crystal & case & functional & remark & final-state total energy relative to the neutral passivated site plus a hole at the Si$_{0.5}$Ge$_{0.5}$ valence-band edge [eV] \\
\hline
SiO2 on Si0.5Ge0.5(001) strained to Si & Si dangling bond (backed by two Si and one Ge, a centre of the Pb family) near the interface, 0.9 Å into the Si0.5Ge0.5 from interface 1, total charge +1, reaction: Si-H → bare Si + H in a nearby bond & HISS & one path at one site in one model; the products have a lower arrangement; the same calculation in HSE06 missed its lab check & 2.34 \\